compound & measured & functional & remark & result \\
\hline
α-B6O(10-11) contacted by orthorhombic Fe3C(010) & - & r2SCAN+rVV10 with HSE06 band edges & this method failed a lab check: a barrier's change between two metals on one substrate & Schottky barrier Φn 0.911 eV; Schottky barrier Φp 1.89 eV \\
Zr3Si2 on Ge(110) & - & r2SCAN with HSE06 band edges & - & Schottky barrier Φn 0.575 eV; Schottky barrier Φp 0.0777 eV \\
trigonal CaMg2As2(0001) contacted by fcc Au(111) & - & r2SCAN+rVV10 with HSE06 band edges & this method failed a lab check: a barrier's change between two metals on one substrate & Schottky barrier Φn 1.28 eV; Schottky barrier Φp 0.566 eV \\
orthorhombic BiInO3(100) contacted by body-centered tetragonal In(101) & - & r2SCAN+rVV10 with HSE06 band edges & this method failed a lab check: a barrier's change between two metals on one substrate & Schottky barrier Φn 1.17 eV; Schottky barrier Φp 2.67 eV \\
TaSi2–Ge(110) interface & - & r2SCAN with HSE06 band edges & - & Schottky barrier Φn 0.683 eV; Schottky barrier Φp -0.0305 eV \\
orthorhombic PbO(100) contacted by fcc Au(111) & - & r2SCAN+rVV10 with HSE06 band edges & this method failed a lab check: a barrier's change between two metals on one substrate & Schottky barrier Φn 1.23 eV; Schottky barrier Φp 1.67 eV \\
Fm-3m NdS(100) on I4/mmm Bi2O2Se(103) & - & r2SCAN+rVV10 with HSE06 band edges & this method failed a lab check: a barrier's change between two metals on one substrate; 4f levels left out & Schottky barrier Φn -0.829 eV; Schottky barrier Φp 1.78 eV \\
Pm-3m ScPt3(110) on I41/amd CaCrO4(101) & - & r2SCAN+rVV10 with HSE06 band edges & this method failed a lab check: a barrier's change between two metals on one substrate & Schottky barrier Φn 0.239 eV; Schottky barrier Φp 3.32 eV \\
orthorhombic Sr2Si(001) contacted by cubic Cu3Au(100), lattice match 2 & - & r2SCAN+rVV10 with HSE06 band edges & this method failed a lab check: a barrier's change between two metals on one substrate & Schottky barrier Φn 0.243 eV; Schottky barrier Φp 0.549 eV \\
P-3m1 SiTe2(10-10) on Cmce BaB2Se6(001) & - & r2SCAN+rVV10 with HSE06 band edges & this method failed a lab check: a barrier's change between two metals on one substrate & Schottky barrier Φn 1.54 eV; Schottky barrier Φp 1.05 eV \\
Cu(111)/baddeleyite-type HfO2(111) stack & - & r2SCAN+rVV10 with HSE06 band edges & - & Schottky barrier Φn 1.81 eV \\
tetragonal ZnCN2(100) contacted by hexagonal NdGa2(10-11) & - & r2SCAN+rVV10 with HSE06 band edges & this method failed a lab check: a barrier's change between two metals on one substrate; 4f levels left out & Schottky barrier Φn 1.36 eV; Schottky barrier Φp 3.56 eV \\
columbite MgNb2O6(100) contacted by hexagonal NbN(10-10), lattice match 2 & - & r2SCAN+rVV10 with HSE06 band edges & this method failed a lab check: a barrier's change between two metals on one substrate & Schottky barrier Φn 3.35 eV; Schottky barrier Φp 1.83 eV \\
cubic BeS(110) contacted by tetragonal TiGa3(112) & - & r2SCAN+rVV10 with HSE06 band edges & this method failed a lab check: a barrier's change between two metals on one substrate & Schottky barrier Φn 1.44 eV; Schottky barrier Φp 2.64 eV \\
P63/mmc Co(10-11) on Pnma Ca2Si(100) & - & r2SCAN+rVV10 with HSE06 band edges & this method failed a lab check: a barrier's change between two metals on one substrate & Schottky barrier Φn -0.0100 eV; Schottky barrier Φp 0.686 eV \\
TiN(110)/1L-ZrNCl junction & - & r2SCAN+rVV10 with HSE06 band edges & the sheet didn't stay whole; this method failed a lab check: a barrier's change between two contacts, against spectra & Schottky barrier Φn -0.110 eV; Schottky barrier Φp 2.99 eV \\
tetragonal InGaP2(100) [zincblende (110)] contacted by hexagonal Be(0001) & - & r2SCAN+rVV10 with HSE06 band edges & this method failed a lab check: a barrier's change between two metals on one substrate & Schottky barrier Φn 0.419 eV; Schottky barrier Φp 1.36 eV \\
rhombohedral Al2O3(11-23) contacted by α-Al(111), lattice match 2 & Al on Al2O3: Schottky barrier for electrons = 1.92 eV (film, higher-barrier interface of thin Al-Al2O3-Al sandwich, corrected for Schottky lowering, internal photoemission) & r2SCAN+rVV10 with HSE06 band edges & this method failed a lab check: a barrier's change between two metals on one substrate & Schottky barrier Φn 3.20 eV; Schottky barrier Φp 5.00 eV \\
CoAl(110) on Sr-ended SrHfO3(101) (orthorhombic perovskite structure) & - & r2SCAN+rVV10 with HSE06 band edges & - & Schottky barrier Φn 2.13 eV \\
Fm-3m Au(100) on C2/m CuNbO3(110) & - & r2SCAN+rVV10 with HSE06 band edges & this method failed a lab check: a barrier's change between two metals on one substrate & Schottky barrier Φn 0.626 eV; Schottky barrier Φp 1.62 eV \\
Pm-3n Nb3Pt(100) on Pnma Cs2S(100) & - & r2SCAN+rVV10 with HSE06 band edges & this method failed a lab check: a barrier's change between two metals on one substrate & Schottky barrier Φn 0.0614 eV; Schottky barrier Φp 3.16 eV \\
rhombohedral KHoS2(10-14) contacted by hexagonal Hf2S(0001), lattice match 2 & - & r2SCAN+rVV10 with HSE06 band edges & this method failed a lab check: a barrier's change between two metals on one substrate; 4f levels left out & Schottky barrier Φn 0.343 eV; Schottky barrier Φp 2.84 eV \\
trigonal La2O3(0001) contacted by cubic ScPt(111) & - & r2SCAN+rVV10 with HSE06 band edges & this method failed a lab check: a barrier's change between two metals on one substrate & Schottky barrier Φn 1.76 eV; Schottky barrier Φp 3.51 eV \\
Ag(111)/TiO2-terminated BaTiO3(001) stack & - & r2SCAN+rVV10 with HSE06 band edges & - & Schottky barrier Φn 0.101 eV \\
monolayer InSe on Au(100) & - & r2SCAN+rVV10 with HSE06 band edges & this method failed a lab check: a barrier's change between two contacts, against spectra & Schottky barrier Φn 0.398 eV; Schottky barrier Φp 2.01 eV \\
tetragonal CdSnAs2(110) contacted by cubic LaMg2(110) & - & r2SCAN+rVV10 with HSE06 band edges & this method failed a lab check: a barrier's change between two metals on one substrate & Schottky barrier Φn -0.341 eV; Schottky barrier Φp 0.532 eV \\
C-type Gd2O3(110) contacted by fcc Pt(110) & - & r2SCAN+rVV10 with HSE06 band edges & this method failed a lab check: a barrier's change between two metals on one substrate; 4f levels left out & Schottky barrier Φn 2.30 eV; Schottky barrier Φp 3.09 eV \\
cubic ZrO2(111) contacted by delafossite PtCoO2(01-12) & - & r2SCAN+rVV10 with HSE06 band edges & this method failed a lab check: a barrier's change between two metals on one substrate & Schottky barrier Φn 1.99 eV; Schottky barrier Φp 3.00 eV \\
R-3m Bi(0001) on R-3m LaCuO2(01-12) & - & r2SCAN+rVV10 with HSE06 band edges & this method failed a lab check: a barrier's change between two metals on one substrate & Schottky barrier Φn 1.96 eV; Schottky barrier Φp 1.85 eV \\
tetragonal PbTiO3(100) contacted by B2 TbMg(110) & - & r2SCAN+rVV10 with HSE06 band edges & this method failed a lab check: a barrier's change between two metals on one substrate; 4f levels left out & Schottky barrier Φn 0.166 eV; Schottky barrier Φp 2.69 eV \\
Ag(111) on Ca-ended CaSnO3(010) (orthorhombic perovskite structure) & - & r2SCAN+rVV10 with HSE06 band edges & - & Schottky barrier Φn 1.06 eV \\
trigonal Ge2Sb2Te5(0001) contacted by rutile RuO2(110) & - & r2SCAN+rVV10 with HSE06 band edges & this method failed a lab check: a barrier's change between two metals on one substrate & Schottky barrier Φn 0.357 eV; Schottky barrier Φp -0.0238 eV \\